crystal & space group & case & method & remark & result & measured \\
\hline
AlCu$_2$Pt & I-4m2 & - & MACE-MPA-0 (machine-learned potential) & - & energy of formation -0.49 eV per atom & - \\
TiV$_5$W$_2$ & I4/mmm & - & r2SCAN+SOC & - & density of states within about 0.2 eV of the Fermi level 1.429 states/eV per atom & - \\
Br$_2$HgO$_2$Sr$_2$ & C2/m & - & MACE-MPA-0 (machine-learned potential) & - & bulk modulus 38 GPa & - \\
Ru5PdSi4 & P4/mmm & on the lattice of Ru5GeSi4 & hybrid DFT (HSE06) & - & density of states within about 0.2 eV of the Fermi level 0.464 states/eV per atom & - \\
VRu2Zn & P4/mmm & - & HSE03 & - & density of states within about 0.2 eV of the Fermi level 0.491 states/eV per atom; mean Fermi velocity 4.466 10⁵ m/s & - \\
CaLi$_2$Na$_2$P$_2$ & R-3m & -1.6% [1-100] uniaxial strain & r2SCAN+D4 & - & mean electronic relative permittivity 6.515; long-wavelength refractive index (mean over directions) 2.552 & - \\
CdZn2HgSe3Te & Cm & - & WC & doubtful: the gap is so narrow that the bands may be crossed or inverted & calculated band gap 0.03 eV & - \\
InMgZr$_2$ & Fm-3m & - & PET-OMAD-S (machine-learned potential) & - & lowest optical phonon at the zone centre (negative if imaginary) 151.0 cm⁻¹ & - \\
MgZrIrIn & F-43m & -1.5% biaxial strain in the (001) plane & LAK & - & energy relative to the unstrained cell 3.798 meV/atom; mean in-plane stress, positive in tension -1.784 GPa & - \\
aluminum diboride (AlB$_2$) & P6/mmm & - & SCAN & - & volume 8.5 Å³ per atom & - \\
V$_2$W & Fd-3m & - & PET-OMAD-S (machine-learned potential) & without LO-TO splitting & top optical phonon 458 cm⁻¹ & - \\
CuPt-ordered AlAs$_2$Ga & - & - & DFT (r2SCAN) & - & lowest optical phonon at the zone centre (negative if imaginary) 70.80 cm⁻¹; mean lattice thermal conductivity at 300 K 43.04 W/(m K); lattice thermal conductivity across the c axis at 300 K 45.16 W/(m K); lattice thermal conductivity along the c axis at 300 K 38.79 W/(m K); mean lattice thermal conductivity at 300 K with a single isotope of each element 43.87 W/(m K) & Al0.5Ga0.5As (alloy, F-43m): thermal conductivity 11 W/(m K) (alloy) \\
AlAs$_4$In$_4$Sb & R3m & - & DFT (r2SCAN) & - & volume 28.6 Å³ per atom & - \\
FeIrRhW & I-4m2 & - & DFT (PBEsol) & - & longitudinal speed of sound in a polycrystal 5.581 km/s; transverse speed of sound in a polycrystal 3.115 km/s; elastic Debye temperature 432.9 K & - \\
C$_2$Mo$_4$PSi & P-6m2 & - & PET-OMAD-S (machine-learned potential) & - & shear modulus (Hill average) 81.48 GPa; Young's modulus (Hill average) 217.1 GPa; elastic constant C11 269.5 GPa; elastic constant C12 140.2 GPa; elastic constant C13 223.6 GPa; elastic constant C33 357.9 GPa & - \\
La$_5$O$_9$Y & P31m & - & r2SCAN+D3(BJ) & - & energy of formation -3.75 eV per atom & - \\